Calculated properties

TaNb5C6 [P-62m] by DFT-PBEsol → DOS within ~0.4 eV of EF 0.454 states/eV per atom
NbMoSe4 [Cm] by GFN1-xTB (tight binding) → DOS within ~0.4 eV of EF 0.569 states/eV per atom, Voigt–Reuss–Hill shear modulus 26.69 GPa, Hill Young's modulus EH 69.72 GPa, largest normal-mode wavenumber at the simulation cell's Brillouin-zone center 281.7 1/cm, Poisson's ratio (Voigt–Reuss–Hill average) 0.306